## Zn7Sr2 [No. 63], (001) surface
r²SCAN results
surface formation energy: 0.43 J/m2